DFT results

Task: estimate the HSE06 hybrid DFT result for tetragonal (P42/nmc) HfO2 with Mg on 6.25% of the cation sites and W on 6.25% of the cation sites (stress-free, one quasi-random Hf28Mg2W2O64 cell) (remark: not checked against measurements; the tetragonal cell is distorted, and is tetragonal only on average).
Answer: tr(ε∞)/3 4.38

Task: estimate the LAK on r2SCAN geometries result for an H atom (of a hydroxyl; nearest O at 0.970 and 2.24 Å; its O has Zn at 2.00 Å (which has 4 O), Ga at 2.14 Å (5 O), In at 2.46 Å (6 O)) at interstitial H (charge -1; as a hydroxyl; nearest metals Zn at 2.7 Å, Ga at 2.7 Å, Ga at 2.9 Å, In at 2.9 Å and Ga at 3.2 Å) in amorphous In-Ga-Zn-O (In:Ga:Zn = 1:3:2) (remark: such values missed their lab check, which had only other elements; a learned potential made the glass; metals trap two of the electrons, and in HSE06 such forms are almost never as stable as charge +1).
Answer: NQCC C_Q for ²H 0.286 MHz and quadrupolar asymmetry 0.01

Task: estimate the harmonic transition-state theory on r2SCAN+rVV10//rev-vdW-DF2 result for the bond scission CH₃CH₂I(a) → CH₂CH₂I(a) + H(a) on Ru(0001) with an ethylbenzene adlayer of 1.3 molecules/nm² (1.59 nm² cell, PhEt: ethylbenzene) (remark: the same calculation in rev-vdW-DF2 missed its lab check on clean surfaces' barriers; any barrier to entering the layer is left out; may be too fast, as any rise to the separated fragments isn't counted; a reactant or product has no intact minimum; further bonds break past the saddle).
Answer: decadic logarithm of the reactive sticking coefficient at 300 °C in the absence of blocking by the layer 0.0

Task: estimate the r2SCAN ΔSCF on r2SCAN+rVV10 geometries result for a P atom (bonded to 3 Si and Co of the surface) of reacted PCl3 (split into P (on Co and Si), 2 × Cl (on Si) and Cl (on Co and Si)) on Si-terminated bare CoSi₂(111) surface (outermost trilayer Si-Co-Si) (coverage 0.91 per nm²) (remark: not checked against measurements; other products may be lower).
Answer: EB(P 2p3/2) + Φ(adsorbate-free surface) − EB(P 2p3/2 of P bonded to 3 Cl in gas-phase PCl₃) -5.33 eV, phosphorus 2p3/2 chemical shift (initial-state part, relative to phosphorus bonded to 3 Cl in PCl₃ vapour, after adding the work function of the surface without adsorbates) -1.61 eV and final-state (FS) term of the P 2p3/2 CLS (ref. P bound to 3 Cl in PCl₃ gas, adsorbate-free surface WF added) -3.72 eV

Q: What does PBE0-D3(BJ)/SMD//B3LYP-D4 with 12 explicit outer waters give for [Zn(CH₂N₅)₂(H₂O)₄](aq) ⇌ [Zn(CH₂N₅)₂(OH)(H₂O)]⁻(aq) + 2 H₂O + H⁺(aq) (ligand, in any protonation state: 5-aminotetrazolate) (remark: the same calculation in ωB97M-V/SMD missed its lab check; the method's mean absolute error on like measurements is 2.2 log units)?
A: The pKa value at 25 °C is 4.7.

Task: estimate the HSE06 on r2SCAN geometries result for a Ga atom (bonded to 5 O; to 4 O without the defect; 2.59 Å from the defect) at interstitial H (charge +1; as a hydroxyl; nearest metals Ga at 2.4 Å, Zn at 2.5 Å, Ga at 2.6 Å, Ga at 3.0 Å and Ga at 3.1 Å) in amorphous gallium zinc oxide with an atomic Ga:Zn ratio of 2:1 (remark: such values missed their lab check; a learned potential made the glass).
Answer: ⁷¹Ga quadrupole coupling constant (C_Q) -19.4 MHz

Task: estimate the detailed balance with unit sticking on optB88-vdW//rev-vdW-DF2 result for EtCpH adsorbed on Al-terminated NiAl(100) (EtCpH: 1-ethylcyclopentadiene) (remark: the same calculation in rev-vdW-DF2 missed its lab check on binding energies).
Answer: common logarithm of the desorption rate coefficient k_des in s⁻¹ at 200 °C -10.6, common logarithm of the desorption rate coefficient k_des in s⁻¹ at 300 °C -5.4 and common logarithm of the desorption rate coefficient k_des in s⁻¹ at 400 °C -1.8

Task: estimate the r2SCAN on HSE06 geometries result for a Li–B defect pair (Liᵢ–B_Si) in alpha-quartz silicon(IV) oxide [#154] (charge +1, spin 1/2, about C1 symmetry, nucleus: O with 2 Si at 1.60 to 1.63 Å, 2.51 Å from the atom with the most spin).
Answer: ¹⁷O quadrupole coupling constant -4.74 MHz and ∫(ρ↑ − ρ↓) dV over the atom's Voronoi cell 0.090 electrons

Q: What does TASK on r2SCAN geometries give for In-doped MgZnO₂ (Pmc2₁), 6.25% In_Mg, 1.3×10²¹ cm⁻³ (ordered alloy, periodic array of neutral dopants, at the undoped r2SCAN lattice, no spin-orbit coupling) (remark: the same calculation in HSE06 missed its lab check)?
A: The band-filling shift of the absorption edge for as many electrons in the rigid bands of the dopant-free host is 1.032 eV, the optical mass for the same number of electrons added to the frozen bands of the undoped host is 0.515 m_e and the bare plasma frequency ωp of the pristine host under rigid-band n-type doping to the same carrier density is 1.88 eV.

Q: What does GGA-PBEsol give for cubic cobalt metal (Co) [#225] (in shear on (111) along [11-2], other stresses relaxed)?
A: The total magnetic moment per 1-atom cell at 0% shear strain is 1.61 μB, the total magnetic moment per 1-atom cell at 1.4% shear strain is 1.61 μB, the total magnetic moment per 1-atom cell at 3.5% shear strain is 1.61 μB and the total magnetic moment per 1-atom cell at 7% shear strain is 1.62 μB.

Q: What does ωB97M-V//ωB97X-D3(BJ) give for the gas-phase dissociative electron attachment e⁻ + Pt(MeCp)Me2(NH2) → PtMe2(NH2) + MeCp⁻ (remark: not checked against measurements)?
A: The thermochemical threshold Eth(0 K) is 0.97 eV.

Q: What does r2SCAN+rVV10//rev-vdW-DF2 give for the surface reaction Mo(NH₂)(PF₃)₂(ads) → Mo(NH)(PF₃)₂(ads) + H(ads) on the Mo/N-terminated (001) plane of β-Mo₂N (remark: this method puts whole depositions too far uphill)?
A: The energy of reaction with all species adsorbed separately is 0.09 eV.